Relaxed structures from a DFT study of MoOCl adsorbed on Si-terminated Mo3Si(110) precovered with 14.8 Si per nm²

They can include metastable forms and reference structures, such as a clean host or a free molecule. Learned potentials proposed many of the starting structures, and made any amorphous part.

A slab (ClMo49OSi44), relaxed in rev-vdW-DF2 with the first 32 atoms held:
95
Lattice="11.9807 0 0 -3.9936 11.2955 0 0 0 25" pbc="T T F"
Si 5.99 0 6
Si 9.984 1.412 6
Si 1.997 2.824 6
Si 5.99 4.236 6
Si -1.997 5.648 6
Si 1.997 7.06 6
Si 5.99 8.472 6
Si -1.997 9.884 6
Mo 0.499 0.706 6.865
Mo 3.494 0.706 6.865
Mo -0.499 3.53 6.865
Mo 8.486 3.53 6.865
Mo 4.493 6.354 6.865
Mo 7.488 6.354 6.865
Mo 0.499 9.178 6.865
Mo 3.494 9.178 6.865
Mo 7.987 0.706 7.729
Mo 5.99 2.118 7.729
Mo 3.994 3.53 7.729
Mo 1.997 4.942 7.729
Mo 0 6.354 7.729
Mo -1.997 7.766 7.729
Mo 7.987 9.178 7.729
Mo 5.99 10.589 7.729
Mo 1.498 2.118 8.594
Mo 10.483 2.118 8.594
Mo 6.489 4.942 8.594
Mo 9.485 4.942 8.594
Mo 2.496 7.766 8.594
Mo 5.491 7.766 8.594
Mo -1.498 10.589 8.594
Mo 1.498 10.589 8.594
Si 4.008 1.399 9.45
Si 4.004 5.669 9.443
Si 7.98 11.294 9.422
Si 7.984 2.827 9.47
Si -0.018 4.237 9.453
Si 7.989 7.065 9.455
Si 0.013 8.482 9.454
Si 3.993 9.873 9.452
Mo 9.433 0.664 10.284
Mo 6.502 0.763 10.345
Mo 5.451 3.476 10.311
Mo 2.523 3.583 10.305
Mo 1.452 6.285 10.324
Mo -1.486 6.404 10.309
Mo -2.52 9.117 10.322
Mo 6.553 9.229 10.305
Mo 1.994 0.73 11.042
Mo 0.02 2.121 11.107
Mo 6.029 6.384 11.133
Mo 1.99 9.193 11.148
Mo 9.984 3.522 11.198
Mo 7.992 4.951 11.16
Mo 3.987 7.788 11.191
Mo -0.02 10.589 11.256
Mo 3.619 5.089 12.073
Mo 4.375 10.514 12.132
Mo 7.57 10.752 12.143
Mo 4.362 1.988 12.188
Mo 7.559 2.229 12.248
Mo 0.384 4.738 12.199
Mo -0.361 7.778 12.161
Mo 8.437 7.741 12.33
Si 9.941 1.316 12.632
Si 2.091 2.964 12.733
Si 5.942 4.128 12.707
Si -2.01 5.747 12.73
Si 6.003 8.661 12.688
Si -2.097 9.856 12.682
Si 6.065 0.108 12.799
Si 1.92 6.851 12.756
Si 1.051 0.95 13.526
Si 5.051 6.611 13.597
Si 3.237 8.741 13.634
Si -1.126 3.34 13.744
Si 0.927 9.307 13.694
Si -0.495 11.233 13.806
Si 8.501 3.956 13.865
Si 7.358 6.04 13.858
Si 4.132 3.842 14.298
Si 8.399 0.62 14.37
Si -0.39 6.135 14.419
Si -1.6 8.286 14.39
Si 7.331 9.605 14.482
Si 5.251 1.565 14.635
Si 1.287 4.4 14.669
Si 11.006 0.863 14.799
Si 3.095 6.016 14.757
Si 4.916 9.688 14.934
Mo 2.776 1.924 15.022
Si 7.344 2.442 15.318
Si 8.345 7.666 15.351
O 1.304 3.249 15.813
Cl 2.697 0.95 17.146

A slab (ClMo49OSi44), relaxed in rev-vdW-DF2 with the first 32 atoms held:
95
Lattice="11.9807 0 0 -3.9936 11.2955 0 0 0 25" pbc="T T F"
Si 5.99 0 6
Si 9.984 1.412 6
Si 1.997 2.824 6
Si 5.99 4.236 6
Si -1.997 5.648 6
Si 1.997 7.06 6
Si 5.99 8.472 6
Si -1.997 9.884 6
Mo 0.499 0.706 6.865
Mo 3.494 0.706 6.865
Mo -0.499 3.53 6.865
Mo 8.486 3.53 6.865
Mo 4.493 6.354 6.865
Mo 7.488 6.354 6.865
Mo 0.499 9.178 6.865
Mo 3.494 9.178 6.865
Mo 7.987 0.706 7.729
Mo 5.99 2.118 7.729
Mo 3.994 3.53 7.729
Mo 1.997 4.942 7.729
Mo 0 6.354 7.729
Mo -1.997 7.766 7.729
Mo 7.987 9.178 7.729
Mo 5.99 10.589 7.729
Mo 1.498 2.118 8.594
Mo 10.483 2.118 8.594
Mo 6.489 4.942 8.594
Mo 9.485 4.942 8.594
Mo 2.496 7.766 8.594
Mo 5.491 7.766 8.594
Mo -1.498 10.589 8.594
Mo 1.498 10.589 8.594
Si 11.968 -0.001 9.422
Si 4.004 1.403 9.423
Si -0.017 4.238 9.448
Si 7.994 7.052 9.44
Si 7.998 2.821 9.45
Si 3.981 5.659 9.456
Si 0.02 8.479 9.469
Si 3.983 9.878 9.465
Mo 9.439 0.662 10.32
Mo 6.54 0.781 10.326
Mo 5.465 3.492 10.314
Mo 2.52 3.581 10.308
Mo 1.448 6.278 10.325
Mo -1.45 6.388 10.318
Mo -2.529 9.12 10.294
Mo 6.546 9.243 10.312
Mo 1.968 0.734 11.071
Mo -0.034 2.115 11.075
Mo 7.952 4.92 11.122
Mo 5.996 6.354 11.098
Mo 9.952 3.505 11.204
Mo 3.994 7.777 11.189
Mo 2 9.207 11.19
Mo -0.017 10.617 11.211
Mo 4.402 2.015 12.098
Mo 0.329 4.731 12.231
Mo 3.547 5.038 12.172
Mo 8.457 7.673 12.2
Mo -0.386 7.853 12.21
Mo 4.456 10.486 12.154
Mo 7.576 10.772 12.193
Mo 7.617 2.252 12.271
Si -2.056 9.824 12.639
Si 6.072 0.145 12.698
Si 9.945 1.319 12.746
Si 1.99 2.845 12.671
Si 9.932 5.669 12.688
Si 1.867 6.873 12.718
Si 6.114 8.562 12.655
Si 5.84 4.076 12.781
Si 4.906 6.661 13.54
Si 7.115 6.003 13.582
Si 1.448 0.691 13.673
Si 3.141 8.81 13.667
Si 0.829 9.475 13.706
Si 3.78 0.296 14.036
Si -0.768 3.186 13.972
Si 8.47 3.929 13.966
Si 7.819 0.699 14.34
Si -0.374 6.282 14.304
Si 3.141 3.892 14.478
Si -1.676 8.337 14.466
Si 6.443 10.082 14.546
Si 4.813 2.279 14.689
Si 7.878 8.267 14.689
Si 11.392 0.922 14.777
Si 2.978 6.363 14.787
O 9.862 3.626 14.892
Si 0.857 4.434 15.123
Mo 9.063 6.195 15.055
Si 7.036 2.642 15.359
Si 4.257 9.976 15.393
Cl 8.939 5.786 17.318

A slab (ClMo49OSi44), relaxed in rev-vdW-DF2 with the first 32 atoms held:
95
Lattice="11.9807 0 0 -3.9936 11.2955 0 0 0 25" pbc="T T F"
Si 5.99 0 6
Si 9.984 1.412 6
Si 1.997 2.824 6
Si 5.99 4.236 6
Si -1.997 5.648 6
Si 1.997 7.06 6
Si 5.99 8.472 6
Si -1.997 9.884 6
Mo 0.499 0.706 6.865
Mo 3.494 0.706 6.865
Mo -0.499 3.53 6.865
Mo 8.486 3.53 6.865
Mo 4.493 6.354 6.865
Mo 7.488 6.354 6.865
Mo 0.499 9.178 6.865
Mo 3.494 9.178 6.865
Mo 7.987 0.706 7.729
Mo 5.99 2.118 7.729
Mo 3.994 3.53 7.729
Mo 1.997 4.942 7.729
Mo 0 6.354 7.729
Mo -1.997 7.766 7.729
Mo 7.987 9.178 7.729
Mo 5.99 10.589 7.729
Mo 1.498 2.118 8.594
Mo 10.483 2.118 8.594
Mo 6.489 4.942 8.594
Mo 9.485 4.942 8.594
Mo 2.496 7.766 8.594
Mo 5.491 7.766 8.594
Mo -1.498 10.589 8.594
Mo 1.498 10.589 8.594
Si 0.016 0.001 9.444
Si 4 1.402 9.414
Si 3.993 5.653 9.448
Si -0.001 8.476 9.443
Si 3.987 9.869 9.443
Si 7.992 2.831 9.463
Si -0.011 4.238 9.457
Si 7.989 7.053 9.456
Mo 9.449 0.651 10.271
Mo 6.548 0.77 10.319
Mo 5.483 3.491 10.323
Mo 2.523 3.589 10.325
Mo 1.469 6.287 10.333
Mo -1.472 6.381 10.308
Mo -2.532 9.123 10.327
Mo 6.539 9.234 10.296
Mo 2.02 0.742 11.131
Mo 0.006 2.129 11.107
Mo 6.009 6.339 11.101
Mo 1.996 9.15 11.134
Mo 9.957 3.508 11.185
Mo 7.965 4.912 11.181
Mo 4.013 7.76 11.165
Mo 0.003 10.592 11.183
Mo 4.412 2.008 12.05
Mo -0.415 7.868 12.137
Mo 4.422 10.479 12.116
Mo 0.354 4.821 12.226
Mo 3.589 5.046 12.16
Mo 8.343 7.622 12.229
Mo 7.633 10.75 12.16
Mo 7.523 2.215 12.312
Si 9.957 1.301 12.619
Si 6.092 0.026 12.676
Si -2.004 5.743 12.737
Si 1.918 6.949 12.744
Si 6.09 8.661 12.711
Si -2.059 9.778 12.732
Si 2 2.966 12.758
Si 5.932 4.171 12.86
Si 4.695 6.93 13.546
Si 1.13 0.932 13.643
Si 3.048 8.93 13.63
Si 3.42 0.24 13.701
Si 0.704 9.488 13.7
Si -0.996 3.27 13.77
Si 8.617 4.011 13.79
Si 7.295 6.125 14.081
Si 3.846 3.228 14.241
Si -0.154 6.464 14.27
Si -2.103 7.843 14.282
Si 7.79 9.478 14.349
Si 8.478 0.546 14.384
Si 5.579 1.55 14.404
Si 2.656 5.569 14.604
Si 11.014 0.811 14.761
Si 5.021 9.499 14.801
Mo 5.023 5.149 15.07
Si 0.593 4.491 15.204
Si 7.529 2.483 15.321
O 7.522 6.66 15.689
Si 8.386 7.987 16.293
Cl 5.07 4.918 17.346

A slab (ClMo49OSi44), relaxed in rev-vdW-DF2 with the first 32 atoms held:
95
Lattice="11.9807 0 0 -3.9936 11.2955 0 0 0 25" pbc="T T F"
Si 5.99 0 6
Si 9.984 1.412 6
Si 1.997 2.824 6
Si 5.99 4.236 6
Si -1.997 5.648 6
Si 1.997 7.06 6
Si 5.99 8.472 6
Si -1.997 9.884 6
Mo 0.499 0.706 6.865
Mo 3.494 0.706 6.865
Mo -0.499 3.53 6.865
Mo 8.486 3.53 6.865
Mo 4.493 6.354 6.865
Mo 7.488 6.354 6.865
Mo 0.499 9.178 6.865
Mo 3.494 9.178 6.865
Mo 7.987 0.706 7.729
Mo 5.99 2.118 7.729
Mo 3.994 3.53 7.729
Mo 1.997 4.942 7.729
Mo 0 6.354 7.729
Mo -1.997 7.766 7.729
Mo 7.987 9.178 7.729
Mo 5.99 10.589 7.729
Mo 1.498 2.118 8.594
Mo 10.483 2.118 8.594
Mo 6.489 4.942 8.594
Mo 9.485 4.942 8.594
Mo 2.496 7.766 8.594
Mo 5.491 7.766 8.594
Mo -1.498 10.589 8.594
Mo 1.498 10.589 8.594
Si 0.015 0.008 9.447
Si 3.99 1.401 9.445
Si -0.006 8.481 9.423
Si 3.988 9.877 9.444
Si 7.979 2.826 9.465
Si 0.007 4.247 9.459
Si 4.004 5.644 9.452
Si 7.988 7.046 9.472
Mo 9.424 0.64 10.29
Mo 6.517 0.756 10.322
Mo 5.46 3.498 10.304
Mo 2.541 3.593 10.325
Mo 1.492 6.305 10.331
Mo -1.469 6.399 10.328
Mo -2.541 9.105 10.329
Mo 6.532 9.209 10.266
Mo 2.017 0.717 11.143
Mo -0.013 2.14 11.12
Mo 9.952 3.539 11.139
Mo 3.996 7.746 11.113
Mo 2.023 9.15 11.104
Mo 7.974 4.949 11.187
Mo 6.002 6.363 11.189
Mo 0.035 10.569 11.192
Mo 4.385 2.009 12.111
Mo -0.369 7.899 12.086
Mo 7.545 10.64 12.082
Mo 7.523 2.208 12.224
Mo 0.445 4.828 12.197
Mo 3.568 5.088 12.225
Mo 4.41 10.441 12.194
Mo 8.467 7.649 12.332
Si 9.922 1.31 12.618
Si 6.027 8.558 12.63
Si 6.084 0.049 12.724
Si -2.1 9.847 12.689
Si 2.071 2.93 12.766
Si 5.885 4.098 12.751
Si -1.886 5.738 12.795
Si 1.979 7.031 12.775
Si 0.611 1.091 13.38
Si -0.862 3.235 13.58
Si 3.09 0.486 13.708
Si 8.753 3.87 13.744
Si 2.762 9.104 13.706
Si 7.319 5.848 13.763
Si 4.996 6.528 13.803
Si 0.394 9.759 13.829
Si 0.063 6.492 14.265
Si 5.912 1.701 14.379
Si -1.564 8.207 14.442
Si 7.502 9.188 14.448
Si 9.071 0.24 14.578
Si 3.857 2.803 14.612
Si 1.54 4.74 14.63
Si 4.93 9.008 14.753
Si 11.474 0.095 15.223
Si 3.773 5.097 15.227
Si 7.966 2.244 15.314
Si 8.45 7.258 15.334
Mo 1.622 1.832 15.412
O 0.97 3.625 15.756
Cl 2.536 0.461 17.052

A slab (ClMo49OSi44), relaxed in rev-vdW-DF2 with the first 32 atoms held:
95
Lattice="11.9807 0 0 -3.9936 11.2955 0 0 0 25" pbc="T T F"
Si 5.99 0 6
Si 9.984 1.412 6
Si 1.997 2.824 6
Si 5.99 4.236 6
Si -1.997 5.648 6
Si 1.997 7.06 6
Si 5.99 8.472 6
Si -1.997 9.884 6
Mo 0.499 0.706 6.865
Mo 3.494 0.706 6.865
Mo -0.499 3.53 6.865
Mo 8.486 3.53 6.865
Mo 4.493 6.354 6.865
Mo 7.488 6.354 6.865
Mo 0.499 9.178 6.865
Mo 3.494 9.178 6.865
Mo 7.987 0.706 7.729
Mo 5.99 2.118 7.729
Mo 3.994 3.53 7.729
Mo 1.997 4.942 7.729
Mo 0 6.354 7.729
Mo -1.997 7.766 7.729
Mo 7.987 9.178 7.729
Mo 5.99 10.589 7.729
Mo 1.498 2.118 8.594
Mo 10.483 2.118 8.594
Mo 6.489 4.942 8.594
Mo 9.485 4.942 8.594
Mo 2.496 7.766 8.594
Mo 5.491 7.766 8.594
Mo -1.498 10.589 8.594
Mo 1.498 10.589 8.594
Si 0 0.001 9.444
Si 3.998 1.396 9.427
Si -0.013 4.237 9.445
Si 4 5.65 9.439
Si -0.003 8.487 9.439
Si 3.993 9.874 9.449
Si 7.995 2.831 9.469
Si 7.983 7.058 9.461
Mo 9.426 0.66 10.29
Mo 6.522 0.766 10.325
Mo 5.477 3.49 10.312
Mo 2.518 3.582 10.312
Mo 1.475 6.306 10.327
Mo -1.482 6.405 10.308
Mo -2.537 9.108 10.33
Mo 6.547 9.22 10.305
Mo 1.987 0.74 11.098
Mo -0.016 2.122 11.13
Mo 3.981 7.76 11.144
Mo 1.994 9.156 11.108
Mo 9.95 3.529 11.19
Mo 7.973 4.961 11.175
Mo 6.007 6.375 11.153
Mo -0.004 10.586 11.243
Mo 4.34 2.038 12.069
Mo 0.392 4.774 12.117
Mo 3.624 5.077 12.116
Mo -0.357 7.807 12.133
Mo 4.389 10.47 12.147
Mo 7.582 10.741 12.153
Mo 7.493 2.207 12.305
Mo 8.418 7.726 12.356
Si 9.908 1.274 12.63
Si 6.084 0.044 12.709
Si -1.992 5.738 12.717
Si 5.976 8.602 12.674
Si -2.071 9.855 12.684
Si 2.033 2.955 12.77
Si 5.944 4.154 12.753
Si 1.946 6.858 12.816
Si 1.159 0.854 13.599
Si 3.015 8.848 13.606
Si -0.891 3.186 13.686
Si 5.077 6.556 13.683
Si 0.714 9.489 13.722
Si 3.504 0.266 13.753
Si 8.738 3.854 13.819
Si 7.423 5.907 13.844
Si 4.025 3.589 14.258
Si -0.353 6.219 14.321
Si 5.58 1.745 14.376
Si -1.566 8.326 14.437
Si 8.516 0.464 14.48
Si 7.379 9.383 14.466
Si 10.981 0.464 14.702
Si 1.075 4.394 14.68
Si 3.142 5.754 14.836
Si 4.892 9.429 14.888
Si 7.592 2.411 15.382
Si 8.426 7.495 15.373
Mo 0.283 2.294 15.852
Cl 2.229 1.554 16.893
O -0.942 2.718 16.942
